Computed values

Q: What does G0W0@ωB97X-D3(BJ)//ωB97X-D3(BJ) give for gaseous ZnCl(NiPr2) (name: chloro(diisopropylamido)zinc) (remark: not checked against measurements)?
A: The IE of occupied level 14, numbered from the top with degenerate levels merged is 15.8 eV, the IE of occupied level 15, numbered from the top with degenerate levels merged is 16.4 eV, the IE of occupied level 16, numbered from the top with degenerate levels merged is 17.4 eV, the IE of occupied level 17, numbered from the top with degenerate levels merged is 17.4 eV, the IE of occupied level 18, numbered from the top with degenerate levels merged is 18.7 eV and the IE of occupied level 19, numbered from the top with degenerate levels merged is 19.7 eV.

Task: estimate the G0W0@ωB97X-D3(BJ)//ωB97X-D3(BJ) result for gaseous Zn(OH)(hfac) (name: (hexafluoroacetylacetonato)(hydroxo)zinc) (remark: not checked against measurements).
Answer: IE of occupied level 14, numbered from the top with degenerate levels merged 17.3 eV, IE of occupied level 15, numbered from the top with degenerate levels merged 17.5 eV, IE of occupied level 16, numbered from the top with degenerate levels merged 17.7 eV, IE of occupied level 17, numbered from the top with degenerate levels merged 17.9 eV, IE of occupied level 18, numbered from the top with degenerate levels merged 17.9 eV and IE of occupied level 19, numbered from the top with degenerate levels merged 18.1 eV

Task: estimate the G0W0@ωB97X-D3(BJ)//ωB97X-D3(BJ) result for gaseous GaCl2(StBu) (name: (tert-butanethiolato)dichlorogallium) (remark: not checked against measurements).
Answer: IE of occupied level 14, numbered from the top with degenerate levels merged 16.2 eV, IE of occupied level 15, numbered from the top with degenerate levels merged 18.4 eV, IE of occupied level 16, numbered from the top with degenerate levels merged 22.0 eV, IE of occupied level 17, numbered from the top with degenerate levels merged 22.8 eV, IE of occupied level 18, numbered from the top with degenerate levels merged 24.5 eV and IE of occupied level 19, numbered from the top with degenerate levels merged 25.1 eV

Task: estimate the G0W0@ωB97X-D3(BJ)//ωB97X-D3(BJ) result for gaseous GaCl2(Me-amd) (name: dichloro(N,N'-dimethylacetamidinato)gallium) (remark: not checked against measurements).
Answer: IE of occupied level 14, numbered from the top with degenerate levels merged 16.4 eV, IE of occupied level 15, numbered from the top with degenerate levels merged 17.1 eV, IE of occupied level 16, numbered from the top with degenerate levels merged 17.3 eV, IE of occupied level 17, numbered from the top with degenerate levels merged 18.3 eV, IE of occupied level 18, numbered from the top with degenerate levels merged 21.9 eV and IE of occupied level 19, numbered from the top with degenerate levels merged 23.7 eV

Q: What does G0W0@ωB97X-D3(BJ)//ωB97X-D3(BJ) give for gaseous Ga(EtCp)Me2 (name: (ethylcyclopentadienyl)dimethylgallium) (remark: not checked against measurements)?
A: The IE of occupied level 14, numbered from the top with degenerate levels merged is 20.2 eV, the IE of occupied level 15, numbered from the top with degenerate levels merged is 21.7 eV, the IE of occupied level 16, numbered from the top with degenerate levels merged is 22.0 eV, the IE of occupied level 17, numbered from the top with degenerate levels merged is 22.2 eV, the IE of occupied level 18, numbered from the top with degenerate levels merged is 24.7 eV and the IE of occupied level 19, numbered from the top with degenerate levels merged is 25.2 eV.

Q: What does G0W0@ωB97X-D3(BJ)//ωB97X-D3(BJ) give for gaseous Ga(MeCp) (name: (methylcyclopentadienyl)gallium) (remark: not checked against measurements)?
A: The IE of occupied level 14, numbered from the top with degenerate levels merged is 22.3 eV, the IE of occupied level 15, numbered from the top with degenerate levels merged is 24.0 eV, the IE of occupied level 16, numbered from the top with degenerate levels merged is 24.9 eV, the IE of occupied level 17, numbered from the top with degenerate levels merged is 25.1 eV and the IE of occupied level 18, numbered from the top with degenerate levels merged is 27.0 eV.

Q: What does G0W0@ωB97X-D3(BJ)//ωB97X-D3(BJ) give for gaseous SnCl2(NHMe2) (name: dichloro(dimethylamine)tin) (remark: not checked against measurements)?
A: The IE of occupied level 14, numbered from the top with degenerate levels merged is 22.4 eV, the IE of occupied level 15, numbered from the top with degenerate levels merged is 23.5 eV, the IE of occupied level 16, numbered from the top with degenerate levels merged is 23.8 eV, the IE of occupied level 17, numbered from the top with degenerate levels merged is 24.0 eV and the IE of occupied level 18, numbered from the top with degenerate levels merged is 29.8 eV.

Q: What does G0W0@ωB97X-D3(BJ)//ωB97X-D3(BJ) give for gaseous SbH2(OiPr) (name: dihydrido(isopropoxo)antimony) (remark: not checked against measurements)?
A: The IE of occupied level 14, numbered from the top with degenerate levels merged is 22.4 eV, the IE of occupied level 15, numbered from the top with degenerate levels merged is 24.4 eV and the IE of occupied level 16, numbered from the top with degenerate levels merged is 30.2 eV.

Task: estimate the G0W0@ωB97X-D3(BJ)//ωB97X-D3(BJ) result for gaseous ZnCl(NMe2) (name: chloro(dimethylamido)zinc) (remark: not checked against measurements).
Answer: IE of occupied level 14, numbered from the top with degenerate levels merged 24.4 eV and IE of occupied level 15, numbered from the top with degenerate levels merged 27.4 eV

Q: What does G0W0@ωB97X-D3(BJ)//ωB97X-D3(BJ) give for gaseous InCl2(Me-amd) (name: dichloro(N,N'-dimethylacetamidinato)indium) (remark: not checked against measurements)?
A: The IE of occupied level 14, numbered from the top with degenerate levels merged is 17.0 eV, the IE of occupied level 15, numbered from the top with degenerate levels merged is 18.1 eV, the IE of occupied level 16, numbered from the top with degenerate levels merged is 21.8 eV, the IE of occupied level 17, numbered from the top with degenerate levels merged is 23.4 eV, the IE of occupied level 18, numbered from the top with degenerate levels merged is 23.5 eV and the IE of occupied level 19, numbered from the top with degenerate levels merged is 24.5 eV.

Q: What does G0W0@ωB97X-D3(BJ)//ωB97X-D3(BJ) give for gaseous SbCl3(SMe2) (name: trichloro(dimethyl sulfide)antimony) (remark: not checked against measurements)?
A: The IE of occupied level 14, numbered from the top with degenerate levels merged is 23.4 eV, the IE of occupied level 15, numbered from the top with degenerate levels merged is 24.4 eV, the IE of occupied level 16, numbered from the top with degenerate levels merged is 25.5 eV and the IE of occupied level 17, numbered from the top with degenerate levels merged is 25.7 eV.

Task: estimate the G0W0@ωB97X-D3(BJ)//ωB97X-D3(BJ) result for gaseous ZnEt(tBu) (name: (tert-butyl)(ethyl)zinc) (remark: not checked against measurements).
Answer: IE of occupied level 14, numbered from the top with degenerate levels merged 16.4 eV, IE of occupied level 15, numbered from the top with degenerate levels merged 17.9 eV, IE of occupied level 16, numbered from the top with degenerate levels merged 19.8 eV, IE of occupied level 17, numbered from the top with degenerate levels merged 22.0 eV, IE of occupied level 18, numbered from the top with degenerate levels merged 23.6 eV and IE of occupied level 19, numbered from the top with degenerate levels merged 24.8 eV